Calculated properties

With DFT (r2SCAN), we obtain for CuAu₂Zn (I4/mmm) an unsigned quadrupole coupling constant (QCC) of Au of 29.3 MHz and a position of the highest-frequency peak in the gold NQR spectrum of 14.7 MHz.

Calculations on C12H36I4O6S6Zn (R-3) with r2SCAN+rVV10 shifted to the HSE06 gap yield a theoretical maximum power conversion efficiency of a 0.5 μm thick solar cell from direct absorption of 6.0 %.